antiparallel-stacked CdCl2 bilayer (interlayer sliding, AbC AcB → AbC BaC), site letters run upward through the stack, cations lowercase and anions uppercase | LDA (remark: not checked against measurements) | 2D elastic constant C11 of one layer: 33.3 N/m | 2D elastic constant C12 of one layer: 10.5 N/m